DFT results

HSE06 gives Mn2Bi3 [R-3c] a density of states within about 0.2 eV of the Fermi level of 0.464 states/eV per atom, a spin polarisation near the Fermi level of -16.42 % and a largest spin moment on one atom of 4.232 μB.